DFT results

ωB97X-D3(BJ) gives the reactant complex of the gas-phase protolysis CuCl + HN(CH3)2 → Cu(N(CH3)2) + HCl (singlet) a H-Cl distance (bond that the reaction forms) of 4.44 Å and a H-Cl Mayer bond order (bond that the reaction forms) of 0.00.
ωB97X-D3(BJ) predicts that the gas-phase protonolysis TS for HfCl$_4$ + HCOOH → Hf(HCOO)Cl$_3$ + HCl (singlet path) has a H-Cl distance (forming bond) of 1.31 Å and a H-Cl Mayer bond order (forming bond) of 0.89.
ωB97X-D3(BJ) predicts that the gas-phase protonolysis TS for TiCl$_4$ + CH$_3$OH → Ti(CH$_3$O)Cl$_3$ + HCl (singlet path) has a H-Cl distance (forming bond) of 1.48 Å and a H-Cl Mayer bond order (forming bond) of 0.60.
ωB97X-D3(BJ) gives the reactant complex of the gas-phase protolysis ZnCl2 + HN(CH3)2 → Zn(N(CH3)2)Cl + HCl (singlet) a H-Cl distance (bond that the reaction forms) of 3.17 Å and a H-Cl Mayer bond order (bond that the reaction forms) of 0.00.
ωB97X-D3(BJ) predicts that the prereaction complex for gas-phase formation of SiH$_2$ClNHNH$_2$ and HCl from SiH$_2$Cl$_2$ and N$_2$H$_4$ by protonolysis (singlet) has a H-Cl distance (bond that the reaction forms) of 2.63 Å and a H-Cl Mayer bond order (bond that the reaction forms) of 0.04.
ωB97X-D3(BJ) predicts that the gas-phase reaction WCl5 + Si(NH2)4 → W(NHSi(NH2)3)Cl4 + HCl (second reactant: a molecular model of an amino group; surface modeled: silicon nitride) has a H-Cl distance (new bond in the second product) of 1.28 Å and a H-Cl Mayer bond order (new bond in the second product) of 0.99.
ωB97X-D3(BJ) gives the reactant complex of the gas-phase reaction SiCl(CH3)3 + HOSiH2OSiH2OH → Si(CH3)3(OSiH2OSiH2OH) + HCl (singlet; second reactant: a molecular model of a pair of neighbouring silanols; surface modeled: silica) a H-Cl distance (bond that the reaction forms) of 2.44 Å and a H-Cl Mayer bond order (bond that the reaction forms) of 0.06.
ωB97X-D3(BJ) predicts that the transition state of the gas-phase reaction HfCpCl3 + Si(NH2)4 → Hf(NHSi(NH2)3)CpCl2 + HCl (singlet path; second reactant: a molecular model of an amino group; surface modeled: silicon nitride) (remark: another of the model's groups binds in the highest saddle, which may lie too low) has a H-Cl distance (forming bond) of 1.39 Å and a H-Cl Mayer bond order (forming bond) of 0.74.